crystal	case	method	remark	result
oxygen vacancy in amorphous In–Ga–Zn–O (In:Ga:Zn = 5:1:3)	-	DD-PBE0	a learned potential made the glass; not checked against measurements; in r2SCAN it would probably ionise first at most sites; a larger cell would probably lower r2SCAN's barrier at most sites	standard deviation over sites of the lowest single-hop vacancy migration barrier, charge 0 0.46 eV
clean Ru(0001)	band of the C-H stretch of CH3 bonded to N (the highest in wavenumber of 7 such; 2 modes per cell) at the reacting site after the step Ta(NMe2)5 → Ta(NMe2)4* + NMe2*, 1.0 nm² cell	r2SCAN+rVV10	such values missed their lab check in r2SCAN+rVV10; the product may have lower forms	harmonic wavenumber of the lowest mode in the band 3168 1/cm; upper end of the band's harmonic frequency range 3185 1/cm